Simulation summary

According to HSE06, RbK2ScCl6 (#148) (+0.5% uniaxial strain along [11-20]) has a computed minimum direct band gap of 5.910 eV.
At the AM05 level, SrCaAu2Ga2 (#164) (-1.5% uniaxial strain along [1-100]) shows a computed band gap of 0.00 eV.
According to mBEEF, SrCaNCl (#160) has a mean atomic volume of 21.5 Å³/atom.
At the rVV10 level, Cd2MnICl5 (#8) (remark: doubtful) shows a reciprocal of the direction-averaged inverse hole effective mass of 1.260 m0.